transition-state theory on rev-vdW-DF2//r2SCAN+rVV10 predicts that the reaction triazole → C2H2N3* + H* (by N-H scission, opening one of the surface's Si-O bonds; triazole = 1,2,4-triazole) on amorphous SiO₂ with 4.1 OH/nm² (1.45 nm² cell, gas at 10 Pa) (remark: this method missed its lab check on sticking probabilities; one patch of a glass that a learned potential made; the product can fall back, so it assumes a further step that takes 1 s; the slab has a lower form; with estimated vibrations) has a log10(r_net / s⁻¹) per site at 150 °C, competing reactions neglected of -15.8, a log10(r_net / s⁻¹) per site at 250 °C, competing reactions neglected of -15.4, a log10(r_net / s⁻¹) per site at 350 °C, competing reactions neglected of -15.3 and a log10(r_net / s⁻¹) per site at 450 °C, competing reactions neglected of -15.3.